DFT results

Within an independent-particle absorption spectrum (r2SCAN, shifted to HSE06's gap), LaBiTc2O10 (P1) (gap: HSE06, wavelength: 589, thickness: 500) is found to have a calculated absorption onset relative to the band gap of 0.04 eV, an index of refraction at 589 nm of 2.27 and a refractive-index anisotropy at 589 nm of 0.047. Within Boltzmann equation in r2SCAN, Ca2Pb (Pnma) (temperature: 600) is found to have a r2SCAN BTE lattice thermal conductivity at 600 K, averaged over x, y and z of 0.66 W/m-K, a lattice thermal conductivity along the least conductive direction at 600 K (BTE, r2SCAN) of 0.56 W/m-K, a max-to-min anisotropy ratio of the phonon thermal conductivity at 600 K from r²SCAN BTE calculations of 1.39, an average phonon linewidth-to-frequency ratio at 600 K from the Boltzmann transport equation with r2SCAN of 5.90 % and a fraction of the phonon thermal conductivity carried by interband tunneling at 600 K (r2SCAN BTE) of 20.00 %. Within r2SCAN meta-GGA, ScVCoB6 (Pmma) is found to have a net spin moment of 0.00 μ_B/atom. Within r2SCAN, Reuss's bound at 300 K, SrCa3Sn4O12 (Pm) is found to have a r2SCAN Reuss-averaged bulk modulus at 300 K of 157.7 GPa. BaZrTe3 (Pnma) (temperature: 300) was studied in r2SCAN+rVV10, where its max. principal κ_L (300 K, BTE, r2SCAN) equals 1.39 W/m-K, its isotopically pure average lattice thermal conductivity at 300 K (r2SCAN, BTE) equals 1.23 W/m-K, its relative weight of four-phonon processes in the scattering of heat-conducting phonons at 300 K (r2SCAN Boltzmann transport) equals 9.2 %, its r2SCAN BTE mean free path Λ_50 at 50% thermal conductivity accumulation at 300 K equals 4.5 nm, its lattice contribution to the thermal conductivity along a at 300 K (Boltzmann transport, r2SCAN functional) equals 1.28 W/m-K and its phonon thermal conductivity along b at 300 K from r²SCAN Boltzmann transport calculations equals 1.39 W/m-K. LiNdTe5Se (P21/m) was studied in r2SCAN meta-GGA, where its ω_p,a equals 8.82 eV, its plasma energy along the b direction equals 8.58 eV, its intraband plasma frequency for c-axis polarisation equals 0.85 eV and its average in-plane plasma frequency (r2SCAN) equals 8.70 eV. CsBa5Ta4Nb2O18 (Pmmm) was studied in r2SCAN meta-GGA, where its smallest principal plasma frequency ħω_p equals 2.81 eV, its second-highest principal plasma energy divided by the highest equals 0.98, its solar absorptivity of a planar surface equals 41 %, its visible light transmittance of a film 10 nm thick equals 97 %, its plasmonic quality factor −ε_1/ε_2 at 633 nm equals 2.14 and its optical reflectivity at a wavelength of 633 nm equals 65 %. Within r2SCAN meta-GGA, a (101) slab of TaMo (P4/nmm) is found to have a WF of 4.24 eV. MgHgSn2As4 (I-4) was studied in r2SCAN+rVV10, where its mean atomic volume equals 27.7 Å³ per atom. Within r2SCAN meta-GGA, Zn3BeTe4 (P-43m) (temperature: 300) is found to have a c-axis lattice thermal conductivity at 300 K from the Boltzmann transport equation with r2SCAN of 15.64 W/m-K and a r2SCAN isotope effect P = (κ_pure − κ_nat)/κ_nat on the lattice thermal conductivity at 300 K of 5.6 %. GaSbS (Pbam) was studied in r2SCAN+rVV10, where its B_0 equals 23 GPa. A (2-1-13) slab of LaAlTiSnO6 (R3) was studied in r2SCAN meta-GGA, where its surface energy σ equals 0.97 J/m2. Within r2SCAN meta-GGA, a (10-10) slab of BaSrV2O6 (P63/mmc) is found to have a surface energy σ of 0.84 J/m2. Within r2SCAN meta-GGA, Cu7S3Cl4 (I-4m2) is found to have a formation enthalpy of -0.48 eV per atom. Within phonons alone in r2SCAN, at 300 K, ScSe (P63/mmc) (spin-orbit: if heavy) is found to have a resistivity due to phonon scattering at 300 K, calculated with the r2SCAN functional and any correction for spin-orbit interaction of 34.33 micro-ohm cm and a conduction-electron mean free path at 300 K calculated with r2SCAN plus any correction for spin-orbit interaction of 5.1 nm. Ba2MgSb2O8 (C2/m) was studied in HSE06 hybrid DFT, where its calculated smallest valence-to-conduction band separation at the same k-point equals 3.99 eV. Within r2SCAN meta-GGA, YZr6NbN8 (Fm-3m) is found to have a logarithmic average phonon frequency ω_log in r2SCAN of 24.6 meV, a London magnetic penetration depth of the defect-free crystal from r2SCAN of 45 nm, a r2SCAN superconducting coherence length in the clean limit of 28 nm, a spread of SC gap Δ(k) over the FS, r2SCAN of 38 % and an electron–phonon coupling constant times mean square phonon energy in r2SCAN of 1221 meV². Ti4Ge2N7 (P-3m1) was studied in r2SCAN, for the best-conducting or the mean polarisation, where its ħω_p of the lowest plasmon (most conductive polarisation or polarisation average) equals 1.85 eV. Cu3TeS2 (Imm2) was studied in r2SCAN meta-GGA, where its mean atomic volume equals 19.4 Å³ per atom. MgZr2N3 (Immm) was studied in r2SCAN+rVV10, where its calculated band gap equals 0.00 eV. A (001) slab of Al3Si2 (Pmma) was studied in r2SCAN meta-GGA, where its WF equals 4.36 eV. Within HSE06 hybrid DFT, Li2SrSiTe2Se2 (Fmm2) is found to have a calculated band gap of 2.00 eV. Within r2SCAN meta-GGA, FeThTe (F-43m) is found to have a net spin moment of 0.00 μ_B/atom. A (0001) slab of Li2Ca5Si4S8 (P-3m1) was studied in r2SCAN+rVV10, where its valence band maximum below the vacuum level equals 3.75 eV.